compound & case & theory & remark & bond length F-Si [Å] & bond length F-Al (to the adsorbate) [Å] \\
\hline
Si(100)-(2×1), with one F on each dimer atom & surface F atom (bonded to Si, and to Al of the adsorbate; level with the adsorbate-free surface's top heavy atom) beside reacted AlMe2Cl (split into CH3AlClF (with F from the slab, on F) and CH3 (on Si)), coverage 0.85 per nm² & r2SCAN+rVV10 & other products may be lower & 1.72 & 1.92 \\